Simulation summary

Task: estimate the DFT-PBEsol result for MgCa2F6 [P-31m].
Answer: min. optical phonon freq. at Γ (imag. as negative) -63.74 cm^-1, mean clamped-ion dielectric constant 2.184 and n_avg (long-wavelength limit, mean over directions) 1.478

Q: What does DFT-r2SCAN give for trigonal LaMnO6Sb [P312] (-2% (10-10) biaxial strain)?
A: The min. optical phonon freq. at Γ (imag. as negative) is 118.4 cm^-1.

Task: estimate the MACE-MPA-0 (machine-learned potential) result for monoclinic scandium nickel boride ScNi2B2 [C2/c].
Answer: min. optical phonon freq. at Γ (imag. as negative) 115.7 cm^-1

Q: What does PET-OMAD-S (machine-learned potential) give for rhombohedral scandium indium aluminum nitride ScInAl2N4 [R-3m]?
A: The min. optical phonon freq. at Γ (imag. as negative) is 112.9 cm^-1.

Task: estimate the DFT-r2SCAN result for CaCdZn2Te4 [R3m].
Answer: min. optical phonon freq. at Γ (imag. as negative) 15.22 cm^-1

Q: What does HSE12 give for Co3CuN [Pm-3m]?
A: The min. optical phonon freq. at Γ (imag. as negative) is 164.5 cm^-1.

Task: estimate the DFT-PBEsol result for Sc2TiZn6 [P6/mmm].
Answer: min. optical phonon freq. at Γ (imag. as negative) 98.81 cm^-1

Q: What does DFT-r2SCAN give for rhombohedral cadmium beryllium zinc sulfide CdBeZn2S4 [R3m]?
A: The min. optical phonon freq. at Γ (imag. as negative) is 43.16 cm^-1 and the lattice contribution to the thermal conductivity normal to the c axis at 300 K is 7.742 W/m·K.